First-principles data

Zr2V12P7 (P-6, hexagonal) | r2SCAN | occupation n_4d per Zr atom: 3.2 | Zr 4d-band center vs. E_F (occupied states): -3.04 eV | occupation n_3d per V atom: 4.1 | V 3d-band center vs. E_F (occupied states): -2.20 eV | occupation n_3p per P atom: 3.7 | P 3p-band center vs. E_F (occupied states): -5.03 eV
chalcopyrite ZnSnN2 (I-42d, tetragonal) | r2SCAN | occupation n_3d per Zn atom: 10 | Zn 3d-band center vs. VBM (occupied states): -5.35 eV | occupation n_5s per Sn atom: 1.0 | Sn 5s-band center vs. VBM (occupied states): -8.57 eV | occupation n_5p per Sn atom: 1.2 | Sn 5p-band center vs. VBM (occupied states): -3.82 eV
Ba2Sr5Sb3O2 (I4/mmm, tetragonal) | r2SCAN+rVV10 | occupation n_5p per Ba atom: 6.0 | Ba 5p-band center vs. E_F (occupied states): -14.80 eV | occupation n_5s per Sb atom: 1.8 | Sb 5s-band center vs. E_F (occupied states): -9.68 eV | occupation n_5p per Sb atom: 4.9 | Sb 5p-band center vs. E_F (occupied states): -2.85 eV
CaRuSn4 (I4/mcm, tetragonal) | r2SCAN | occupation n_4d per Ru atom: 7.6 | Ru 4d-band center vs. E_F (occupied states): -2.19 eV | occupation n_5s per Sn atom: 1.5 | Sn 5s-band center vs. E_F (occupied states): -7.08 eV | occupation n_5p per Sn atom: 2.7 | Sn 5p-band center vs. E_F (occupied states): -2.99 eV
RbLiTiTe3 (P21/m) | r2SCAN+rVV10 | occupation n_5p per Te atom: 4.8 | Te 5p-band center vs. VBM (occupied states): -2.38 eV
YbBe2H6 (P-1, triclinic) | r2SCAN | occupation n_5d per Yb atom: 1.3 | Yb 5d-band center vs. E_F (occupied states): -5.83 eV | occupation n_4f per Yb atom: 13.9 | Yb 4f-band center vs. E_F (occupied states): -0.21 eV | occupation n_1s per H atom: 1.0 | H 1s-band center vs. E_F (occupied states): -5.92 eV
LaVO3 (Imma) | r2SCAN+U | occupation n_2p per O atom: 4.9 | O 2p-band center vs. VBM (occupied states): -4.23 eV
TlCoPuS3 (P2_1/m, monoclinic) | r2SCAN | occupation n_5f per Pu atom: 5.2 | Pu 5f-band center vs. VBM (occupied states): -1.31 eV | occupation n_3p per S atom: 4.6 | S 3p-band center vs. VBM (occupied states): -3.35 eV
RbLiBiF6 (P-31c, trigonal) | r2SCAN | occupation n_4p per Rb atom: 6.0 | Rb 4p-band center vs. VBM (occupied states): -8.41 eV | occupation n_6s per Bi atom: 1.5 | Bi 6s-band center vs. VBM (occupied states): -8.21 eV | occupation n_6p per Bi atom: 0.9 | Bi 6p-band center vs. VBM (occupied states): -4.91 eV
Cs2Mo3As3 (P-6m2, hexagonal) | r2SCAN+rVV10 | occupation n_5p per Cs atom: 5.9 | Cs 5p-band center vs. E_F (occupied states): -9.62 eV | occupation n_4d per Mo atom: 5.2 | Mo 4d-band center vs. E_F (occupied states): -2.24 eV | occupation n_4s per As atom: 1.7 | As 4s-band center vs. E_F (occupied states): -10.64 eV
VCrSi4 (P2, monoclinic) | r2SCAN | occupation n_3d per V atom: 4.3 | V 3d-band center vs. E_F (occupied states): -2.14 eV | occupation n_3d per Cr atom: 5.6 | Cr 3d-band center vs. E_F (occupied states): -2.28 eV | occupation n_3p per Si atom: 2.7 | Si 3p-band center vs. E_F (occupied states): -5.11 eV
GeV4Se4S4 (F-43m, cubic) | r2SCAN | occupation n_4s per Ge atom: 1.5 | Ge 4s-band center vs. E_F (occupied states): -9.41 eV | occupation n_4p per Ge atom: 2.0 | occupation n_3d per V atom: 3.7 | V 3d-band center vs. E_F (occupied states): -2.29 eV | occupation n_4p per Se atom: 4.5
LaSeF (P6_3/mmc, hexagonal) | r2SCAN | occupation n_5d per La atom: 1.4 | La 5d-band center vs. VBM (occupied states): -3.21 eV | occupation n_4f per La atom: 0.2 | La 4f-band center vs. VBM (occupied states): -2.31 eV | occupation n_4p per Se atom: 4.7 | Se 4p-band center vs. VBM (occupied states): -1.19 eV
Co3Pt (Cmmm) | r2SCAN | occupation n_3d per Co atom: 7.7 | Co 3d-band center vs. E_F (occupied states): -2.88 eV | occupation n_5d per Pt atom: 9.0 | Pt 5d-band center vs. E_F (occupied states): -4.33 eV
Tl2CeUO6 (Fm-3m, cubic) | r2SCAN | occupation n_4f per Ce atom: 0.9 | Ce 4f-band center vs. VBM (occupied states): -1.70 eV | occupation n_6d per U atom: 1.8 | U 6d-band center vs. VBM (occupied states): -3.78 eV | occupation n_5f per U atom: 2.5 | U 5f-band center vs. VBM (occupied states): -2.17 eV
C7H14N4OS (P-1, triclinic) | r2SCAN+rVV10 | occupation n_2p per N atom: 3.4 | N 2p-band center vs. VBM (occupied states): -5.34 eV | occupation n_3p per S atom: 4.4 | S 3p-band center vs. VBM (occupied states): -1.15 eV
La2InN (Cmcm, orthorhombic) | r2SCAN | occupation n_5d per La atom: 1.8 | La 5d-band center vs. E_F (occupied states): -2.14 eV | occupation n_4f per La atom: 0.2 | La 4f-band center vs. E_F (occupied states): -2.11 eV | occupation n_5s per In atom: 1.2 | In 5s-band center vs. E_F (occupied states): -5.49 eV
Ba4GaSbO8 (Cmmm, orthorhombic) | r2SCAN | occupation n_5p per Ba atom: 5.9 | Ba 5p-band center vs. VBM (occupied states): -10.62 eV | occupation n_4s per Ga atom: 0.6 | Ga 4s-band center vs. VBM (occupied states): -5.39 eV | occupation n_4p per Ga atom: 0.8 | Ga 4p-band center vs. VBM (occupied states): -3.41 eV
Li3Cr3GeO8 (R-3m, rhombohedral) | r2SCAN+U | occupation n_3d per Cr atom: 4.1 | Cr 3d-band center vs. VBM (occupied states): -2.14 eV | occupation n_4s per Ge atom: 0.6 | Ge 4s-band center vs. VBM (occupied states): -7.75 eV | occupation n_4p per Ge atom: 0.9 | Ge 4p-band center vs. VBM (occupied states): -5.35 eV
Pd8Au2Te (C2/m, monoclinic) | r2SCAN | occupation n_4d per Pd atom: 9.4 | Pd 4d-band center vs. E_F (occupied states): -2.39 eV | occupation n_5d per Au atom: 9.7 | Au 5d-band center vs. E_F (occupied states): -3.99 eV | occupation n_5s per Te atom: 1.7 | Te 5s-band center vs. E_F (occupied states): -12.70 eV
Ba2Gd2Co4O11 (P2/m, monoclinic) | r2SCAN+U | occupation n_3d per Co atom: 7.0 | Co 3d-band center vs. E_F (occupied states): -4.47 eV | occupation n_2p per O atom: 5.1 | O 2p-band center vs. E_F (occupied states): -3.29 eV
ordered BaZr0.75Ti0.25O3 (I4mm, tetragonal) | r2SCAN | occupation n_2p per O atom: 5.1 | O 2p-band center vs. VBM (occupied states): -1.80 eV
NiGa2O4 (Imma) | r2SCAN+U | occupation n_3d per Ni atom: 8.1 | Ni 3d-band center vs. VBM (occupied states): -3.12 eV | occupation n_4s per Ga atom: 0.5 | Ga 4s-band center vs. VBM (occupied states): -6.13 eV | occupation n_4p per Ga atom: 0.7 | Ga 4p-band center vs. VBM (occupied states): -4.13 eV
Ti2Mo2Ni (I4/mmm, tetragonal) | r2SCAN | occupation n_3d per Ti atom: 2.8 | Ti 3d-band center vs. E_F (occupied states): -2.11 eV | occupation n_4d per Mo atom: 5.3 | Mo 4d-band center vs. E_F (occupied states): -2.49 eV | occupation n_3d per Ni atom: 8.8 | Ni 3d-band center vs. E_F (occupied states): -2.51 eV